Calculated properties

At the HSE06 ΔSCF on r2SCAN+rVV10 geometries level, an F atom (bonded to Hf of the surface) of reacted CF2 (split into CHF (with H from the slab, on O) and F (on Hf)) on OH-terminated m-HfO2(-111) (terminal OH: 2.3 nm⁻², bridging OH: 2.3 nm⁻²) (adsorbate coverage of 0.76 per nm²) (remark: its lab check passed, but had no case like this; other products may be lower) shows a binding energy E_b of the fluorine 1s level with respect to the vacuum level of the surface without adsorbates (calibrated to one measured line) of 689.26 eV.